Simulation summary

Q: What does MACE-MPA-0 (machine-learned potential) give for Co3RuSi8 (Pm-3m) (remark: doubtful: the cell and its end members may not have kept one structure)?
A: The E_mix (ref. CoSi2 and RuSi2, both Fm-3m) is 5.954 meV/atom.